r2SCANh run on ZnTe [P6422], -1% biaxial strain in the (10-10) plane finished: theoretical band gap = 1.42 eV [experiment: unstrained ZnTe (F-43m): band gap 2.26 eV (bulk)]
SCAN run on V3GaO8 [Cm], spins ferromagnetic (remark: doubtful: it includes the strain energy of another functional's geometry) finished: ΔE_f = -2.49 eV/atom
r2SCAN+D3(BJ) run on CH3N3O2Se [P-1], at 2 GPa finished: V/N = 10.6 Å3/atom
SCAN run on BaIn2Te4 [I422] (remark: doubtful: it includes the strain energy of another functional's geometry) finished: ΔE_f = -0.89 eV/atom
DFT-r2SCAN run on CaV2O6 [C2/m] (remark: doubtful) finished: electron effective mass = 6.27 m_0
WC run on TlIn4I5 [R-3m] finished: VRH shear modulus G = 7.76 GPa, E_Hill = 20.82 GPa, elastic tensor component C11 = 33.10 GPa, elastic tensor component C12 = 12.33 GPa, elastic tensor component C13 = 20.32 GPa
DFT (LDA) run on RuPt2AgAl4 [Pmmm] finished: electronic density of states near the Fermi level (within about 0.2 eV) = 0.317 states/eV per atom
DFT-HSE06 run on Cr2NbVO8 [P2/m] (remark: doubtful: the run may have ended in a false, metastable or unconverged electronic or spin state) finished: maximum atom-resolved spin moment = 2.721 Bohr magnetons